formula & space group & system & functional & remark & result & experiment \\
\hline
BeS & P42/mnm & - & HISS & - & calculated minimum direct band gap 5.455 eV & - \\
monoclinic Cu2S2SiTe2Zn & C2, monoclinic & +1.5% biaxial strain in the (001) plane & DD-r2SCANH & - & calculated minimum direct band gap 1.805 eV & - \\
Ba2ZnH6 & P-3m1 & +2.4% biaxial strain in the (0001) plane, other dimensions held & hybrid DFT (HSE06) & - & calculated minimum direct band gap 2.527 eV & - \\
cubic TeZn & - & +3% shear strain between [001] and [110] & DFT (PBEsol) & - & calculated minimum direct band gap 1.130 eV & unstrained TeZn (F-43m): band gap = 2.26 eV (bulk) \\
Cs2TlGaCl6 & Fm-3m & - & DSH & - & calculated minimum direct band gap 5.298 eV & - \\
K2AgSbO4 & I-4 & -2% biaxial strain in the (001) plane & DFT (PBEsol) & - & calculated minimum direct band gap 0.694 eV & - \\
Pb2ZnI6 & P-31m & on the lattice of Pb2CdI6 & HSE06+D3 & - & calculated minimum direct band gap 3.140 eV & - \\
rhombohedral Co4P4S3Se & R3, rhombohedral & +2.4% biaxial strain in the (10-10) plane, other dimensions held & DSH & - & calculated minimum direct band gap 2.385 eV & - \\
orthorhombic O3W & Pnma, orthorhombic & - & hybrid DFT (HSE06) & doubtful & calculated minimum direct band gap 1.711 eV & O3W (P21/c): smallest direct gap = 3.5 eV (direct optical gap, photoelectrochemical) \\
NaGaGe & P63/mmc & - & DFT (PBEsol) & - & calculated minimum direct band gap 0.423 eV & - \\
rhombohedral Al3As2Ga2P3 & R3m, rhombohedral & -0.5% biaxial strain in the (0001) plane & r2SCAN+rVV10 & - & calculated minimum direct band gap 1.882 eV & - \\
Pb2ZnSe3 & Cc & - & hybrid DFT (HSE06) & - & calculated minimum direct band gap 2.003 eV & - \\
SrCO3 & R3m & +1.5% uniaxial strain along [0001], other dimensions held & hybrid DFT (HSE06) & - & calculated minimum direct band gap 6.398 eV; E_strain 0.208 meV atom⁻¹; applied uniaxial stress (σ > 0 for tension) 0.808 GPa & - \\
rhombohedral BaBiO6SrV & R3, rhombohedral & - & LC-ωPBE & - & calculated minimum direct band gap 8.239 eV & - \\
monoclinic S3SeZr2 & Pm, monoclinic & - & r2SCAN0 & - & calculated minimum direct band gap 2.596 eV & - \\
monoclinic S3Se2TeZr3 & Cm, monoclinic & - & r2SCAN+D3(BJ) & - & calculated minimum direct band gap 0.457 eV & - \\